compound & space group & system & method & remark & result \\
\hline
tetragonal CuPd₁₄Mn & #123 & substitutional Zn impurity at the Pd site (Zn_Pd) (site 4 of 5), 1 in 28 & DFT-PBEsol & doubtful & net spin moment of the cell 9.893 μB \\
tetragonal CuMoZr₂ & #123 & - & DFT-r2SCAN & - & energy of formation -0.10 eV per atom \\